DFT results

## CaZnP (C2/m)
DFT (PBEsol) results
volume: 21 Å³ per atom

## NbPd, (100) thin film, around 9 Å in thickness, indices relative to the ordered structure's axes, outermost Nb exchanged for Ta
HSE06 hybrid DFT results
density of states within about 0.2 eV of the Fermi level: 0.758 states/eV per atom

## ZrTaSi, (001) film, about 7 Å thick (on the ordered crystal's own axes), with Ti for the outermost Zr
PBEsol+DMFT results
largest lasting moment of a d shell in the paramagnet: 0.253 μB
largest instantaneous moment of a d shell: 1.646 μB
mass enhancement of the quasiparticles: 1.191

## Co₂Mg₃Y₂(100) surface (Cmmm), 5.6 Å thick film
r2SCAN meta-GGA results
density of states within about 0.2 eV of the Fermi level: 0.934 states/eV per atom

## Mg₂Pd (I4/mcm)
mBEEF results
remark: doubtful: it includes the strain energy of another functional's geometry
energy of formation: -0.6 eV per atom

## Au₈Ga₂Sb(110) surface (C2/m), 11.2 Å thick film
DFT (PBEsol) results
remark: doubtful
density of states within about 0.2 eV of the Fermi level: 0.312 states/eV per atom

## Al₅Co₄V(110) surface (P4/mmm), 5.9 Å thick film
r2SCAN+rVV10 results
remark: doubtful
net moment: 0.3 μB per atom

## MnNbRuTi(110) surface (P4mm), 15.0 Å thick film
PET-OMat-S (machine-learned potential) results
surface energy: 2.5 J/m²

## RuV₄W, (110) thin film, thickness of about 8 Å, with substitution of the outermost Ru by Os
r2SCAN meta-GGA results
work function: 4.8 eV

## Pb2SeTe (I41/amd), neutral Se-on-Pb antisite, 32-atom cell
DFT-LDA results
remark: doubtful: the moment doesn't fit the electron count, so bands are partly filled on this k-mesh
theoretical gap between filled and empty levels: 0.000 eV

## HgMgO₂ (C2/c)
DFT (PBEsol) results
transverse speed of sound in a polycrystal: 2.230 km/s
elastic Debye temperature: 316.4 K

## Mo₄Se₅Te₃ (P1), P_Te center (site 1 of 3), substituted fraction x = 1/6
DFT-LDA results
remark: doubtful: it includes the strain energy of another functional's geometry
substitution energy: 0.4 eV

## Fe3Pt2Ni (P4/mmm), (110) surface, 7.5 Å film
HSE06 hybrid DFT results
theoretical band gap: 0.0 eV

## Rh₃Sn(100) surface (I4/mmm), 5.9 Å thick film
r2SCAN meta-GGA results
mean distance to the nearest neighbour: 2.672 Å
distance between the film's outermost nuclei: 4.381 Å
shortest distance between two atoms: 2.635 Å

## CLu₃Tl (Pm3̄m), Cl_C center, substituted fraction x = 1/8
r2SCAN+SOC results
remark: doubtful: it includes the strain energy of another functional's geometry
substitution energy: 0.4 eV

## AlCoMn₂ (F4̄3m), Si_Co center, substituted fraction x = 1/8
DFT (PBEsol) results
remark: doubtful
substitution energy: 0.7 eV